DFT results

## hydrogen-terminated silicon (100)-(2×1) with singly capped dimer atoms, modified by adding 2.5 × 10¹⁴ cm⁻² of HCl, recoil ejection of Cl from the surface, kick along the outward normal to the Cl atom, which has 1 Cl-Si bond to the surface and is outermost, 1.18 nm² cell at 0 K
PBEsol on r2SCAN geometries results
remark: the same calculation in r2SCAN missed its lab check on differences between elements' cohesive energies
neutral Cl removal energy at frozen geometry: 4.78 eV